{"compound": "Cu2O", "space_group": "Pn-3m", "system": "+3% uniaxial strain along [110], other dimensions held", "method": "GGA-PBEsol", "strain energy per atom [meV/atom]": 4.766, "uniaxial stress σ (positive in tension) [GPa]": 4.018}
{"compound": "ordered SnS0.2Se0.6Te0.2", "space_group": "R3m", "method": "N12", "remark": "doubtful: it includes the strain energy of another functional's geometry", "formation energy from the elements [eV/atom]": -0.35}